- Pr2NiO4 [I4/mmm]: HSE06 hybrid DFT (remark: 4f levels left out) calculated smallest direct band-gap energy E_g,dir 3.05 eV
- ZnGeSe2 [P3m1]: r2SCAN meta-GGA electronic band gap at the r2SCAN level without SOC 1.33 eV
- tetragonal In3HgK [No. 107]: r2SCAN meta-GGA interband imaginary permittivity ε″ at 0.5 eV 23, interband imaginary permittivity ε″ at 0.75 eV 21, interband imaginary permittivity ε″ at 1 eV 19, interband imaginary permittivity ε″ at 1.25 eV 29, interband imaginary permittivity ε″ at 1.5 eV 15, interband imaginary permittivity ε″ at 2 eV 23
- RbScPb [P4/nmm]: HSE06 hybrid DFT calculated VBM–CBM gap 1.14 eV
- cubic Al2RhTa3C [No. 227]: r2SCAN meta-GGA wavelength at the reflectance minimum 540 nm, reflectivity at the dip 49 %
- orthorhombic Ru6Ta5Ge [No. 71]: r2SCAN meta-GGA average interband contribution to Im(ε) in the 800–2500 nm range 30
- monoclinic RaCm2F8 [No. 12]: r2SCAN meta-GGA Cm–F nearest-neighbor distance 2.33 angstrom, closest Ra–F contact distance 2.79 angstrom
- orthorhombic In3Hf2Mg3 [No. 47]: r2SCAN meta-GGA ΔH_f -0.19 eV/atom
- KCrGeS3 [P21/m]: r2SCAN meta-GGA calculated smallest direct band-gap energy E_g,dir 1.15 eV
- triclinic CuKI2Br6 [No. 2]: r2SCAN+rVV10 electron effective mass at 2° from [11−1] 0.69 mₑ, electron effective mass at 20° from [1−10] 1.4 mₑ, electron effective mass at 27° from the normal to the bc plane 25 mₑ
- monoclinic Zn11NiZr [No. 12]: r2SCAN meta-GGA magnitude of the Ni quadrupole coupling constant 5.59 MHz, highest Ni NQR frequency 2.80 MHz
- RbAgOsBr6 [C2]: r2SCAN+rVV10 calculated smallest direct band-gap energy E_g,dir 0.38 eV, bandgap calculated with spin–orbit coupling (SOC) 0.33 eV
- monoclinic Be2MgSe3 [No. 9]: r2SCAN shifted to the HSE06 gap static index of refraction (electronic only) 2.27, ε_inf 5.15, n(589 nm) 2.35, double refraction at long wavelengths 0.009, birefringence at 589 nm 0.011, V_d 22
- orthorhombic SbCl3 (antimony trichloride) [No. 62]: r2SCAN+rVV10 shear modulus 7.2 GPa, Young's modulus (Y) 17.8 GPa, transverse contraction ratio 0.23, mass density 3.35 g/cm3, bulk modulus B 10.9 GPa, universal anisotropy factor A_U 1.4; vs experimental value: density = 3.14 g/cm³ (orthorhombic, 298 K)
- orthorhombic In2La5Si2 [No. 64]: r2SCAN meta-GGA calculated VBM–CBM gap 0.00 eV
- Mn2Rh3Ge [Cmmm]: r2SCAN meta-GGA magnetic polarization J 1.31 T, electron spin polarisation at ε_F 23 %